We ran transition-state theory on rev-vdW-DF2//r²SCAN+rVV10 (no better than guessing on published processes) on the initial uptake of TaCl5 after the inhibitor aniline (100 Pa; a layer with a one-molecule gap in each cell wherever it stays) on clean Mo(110) surface versus an a-SiO₂ surface with 4.1 OH groups per nm² (P_prec = 10 Pa) (remark: this method missed its lab check on sticking probabilities; first steps on ideal surfaces, not a film's selectivity; one patch of a glass that a learned potential made; the slab has a lower form; this approach missed its lab check on selectivity; uptake on Mo(110) may be too high) and found that its log10 of the ratio of the uptake rate on Mo(110) to that on SiO₂ at 250 °C is 0.4, its log10 of the ratio of the uptake rate on Mo(110) to that on SiO₂ at 400 °C is 0.8 and its log10 of the ratio of the uptake rate on Mo(110) to that on SiO₂ at 550 °C is 1.0.